titanium tantalum carbide (Ti2TaC) (space group No. 194) by r2SCAN => E_f -0.50 eV/atom
Sr-Pd-Cd-Bi compound Sr2Pd3CdBi4 (space group No. 115) by MS-B86bl (remark: doubtful: it includes the strain energy of another functional's geometry) => E_f -0.57 eV/atom
tantalum niobium molybdenum selenide (Ta2NbMoSe8) (space group No. 25) by PET-OMat-S (machine-learned potential) (remark: doubtful: it includes the strain energy of another functional's geometry) => E_f -0.77 eV/atom
platinum palladium silicide (PtPdSi2) (space group No. 11) by LDA (remark: doubtful: it includes the strain energy of another functional's geometry) => E_f -0.69 eV/atom
B2Se3 (space group No. 152) by r2SCAN+rVV10 => E_f -0.03 eV/atom
SSeTe2Ti2 (space group No. 160) by r2SCAN+D3(BJ) => E_f -1.03 eV/atom
Ta-Fe compound Ta7Fe (space group No. 139) by HSE06 (remark: doubtful: it includes the strain energy of another functional's geometry) => E_f 0.15 eV/atom
potassium indium yttrium iodide (K2InYI6) (space group No. 146) by PBEsol => E_f -1.40 eV/atom
Ca-Mg-Rh compound Ca2MgRh2 (space group No. 71) by r2SCAN => E_f -0.42 eV/atom
tungsten cobalt germanide (WCoGe) (space group No. 62) by PET-OMat-S (machine-learned potential) => E_f -0.02 eV/atom
C3NTi2V2 (space group No. 166) by vdW-DF2 => E_f -0.90 eV/atom
Cu-Ni-Al compound Cu3NiAl6 (space group No. 38) by HSE06 (remark: doubtful: it includes the strain energy of another functional's geometry) => E_f -0.20 eV/atom